First-principles data

According to rVV10, TiSiP2 (space group Pm) has a volume of 15.6 Å3/atom.
According to r2SCAN+D3(BJ), Bi1 Ga1 S6 Sb2 (space group R3m) has a hole effective mass (harmonic mean over directions) of 0.876 m_e.
According to GGA-PBEsol, Ge1 Pd1 Sc1 (space group P6̄2m) (using the TiPdGe cell parameters) has a N(E) within ~0.2 eV of EF of 0.604 states/eV per atom.
According to AM05, Ni2 Si2 Ta1 (space group I4/mmm) has a lowest zone-centre optic mode frequency (negative when imaginary) of 139.6 cm^-1.
At the GGA-PBEsol level, Cs1 H1 Se1 (space group P1̄) shows a total (electronic + ionic) dielectric constant of 6.7.
According to PET-OMat-S (machine-learned potential), NaLi2P (space group Fm-3m) has a B0 of 39 GPa.
According to GGA-PBEsol, S1 Sn1 Te2 Tl2 (space group P3m1) has a N(E) within ~0.2 eV of EF of 0.670 states/eV per atom, an elastic stiffness c11 of 55.02 GPa, an elastic stiffness c12 of 40.87 GPa, an elastic stiffness c13 of 36.95 GPa, an elastic stiffness c33 of 50.85 GPa and an elastic stiffness c44 of -1.56 GPa.
According to WC, Au2 La1 P2 Sr1 (space group P3̄m1) (uniaxial strain ∥ [112̄0]: -3.6%) (remark: without LO-TO splitting) has a maximum zone-center phonon frequency (no LO-TO splitting) of 292 cm^-1.